Simulation summary

PBE gives Vac<sub>O</sub>[0] (next to 3 Nb) in B-niobia (28-atom cell, O-rich) a defect formation energy of 5.7 eV.

PBE predicts that Vac<sub>Pt</sub>[0] in fluorite-type platinum dialuminide (space group Fm-3m) (48-atom cell, Pt-rich) has a defect formation energy of 3.5 eV.

PET-OMAD-S (machine-learned potential) gives Vac<sub>Cu</sub>[0] in AlCu (space group P4/mmm) (under +1.5% of biaxial strain in the (001) plane, 32-atom cell, Cu-rich) a defect formation energy of 0.4 eV.

PET-OMAD-S (machine-learned potential) gives a neutral Mg vacancy in MgLa6Al (space group P4/mmm) (32-atom cell, from the pure elements) a defect formation energy of 1.2 eV.

MACE-MPA-0+D3(BJ) (machine-learned potential) gives Vac<sub>Sb</sub>[0] (site 2 of 3) in BiSb<sub>3</sub>SeTe<sub>5</sub> (space group Cm) (30-atom cell, from the pure elements) a defect formation energy of 1.3 eV.

AM05 predicts that Cu<sub>i</sub>[0] in HfGeZrTiO<sub>8</sub> (space group C2) (24-atom cell, from the pure elements) (remark: doubtful: it includes the strain energy of another functional's geometry) has a defect formation energy of 4.9 eV.

PET-OMat-S (machine-learned potential) gives a neutral Hg interstitial in Mg2Hg (space group Pnma) (24-atom cell, Mg-rich) a defect formation energy of 1.9 eV.

PBEsol predicts that Vac<sub>Sn</sub>[0] in a sheet of SnBiSbTe<sub>4</sub> (28-atom cell, from the pure elements) (remark: doubtful: it includes the strain energy of another functional's geometry) has a defect formation energy of 1.6 eV.

PBE predicts that Zr<sub>i</sub>[0] in alpha-zirconium (space group P6<sub>3</sub>/mmc) (36-atom cell, from the pure elements) has a defect formation energy of 3.3 eV.

PBE predicts that Cu<sub>Ga</sub>[0] in Cu<sub>2</sub>Ga<sub>2</sub>S<sub>3</sub>Se (space group C2) (32-atom cell, from the pure elements) (remark: doubtful: it includes the strain energy of another functional's geometry) has a defect formation energy of 1.2 eV.

r2SCAN+rVV10 gives Vac<sub>Mo</sub>[0] (site 1 of 3) in WMo<sub>3</sub>S<sub>3</sub>Te<sub>5</sub> (space group Cm) (24-atom cell, from the pure elements) a defect formation energy of 4.0 eV.

r²SCAN gives a neutral P vacancy (site 3 of 5) in InGa3AlP5 (space group R3m) (40-atom cell, from the pure elements) a defect formation energy of 4.3 eV.

PET-OMAD-S (machine-learned potential) gives Au<sub>Na</sub>[0] in Na<sub>4</sub>MgAu (space group I422) (24-atom cell, from the pure elements) a defect formation energy of -0.4 eV.

vdW-DF-cx predicts that Vac<sub>Ge</sub>[0] in SrPbGe<sub>2</sub>O<sub>6</sub> (space group P4/mmm) (30-atom cell, from the pure elements) (remark: doubtful: it includes the strain energy of another functional's geometry) has a defect formation energy of 5.8 eV.

PBE predicts that H<sub>i</sub>[0] in zinc-blende ZnS (space group F-43m) (32-atom cell, Zn-rich) has a defect formation energy of 2.4 eV.

PET-OMat-S+D3(BJ) (machine-learned potential) predicts that Li<sub>Cu</sub>[0] in Li<sub>5</sub>CuO<sub>2</sub>S (space group P4/mmm) (36-atom cell, from the pure elements) has a defect formation energy of -1.8 eV.